Simulation summary

Calculations on the (11$\bar{2}$0) facet of zinc germanium dinitride in No. 156 (d$_{slab}$ = 8.0 Å) with PBE yield an E$_{vac}$ − E$_{VBM}$ of 5.20 eV.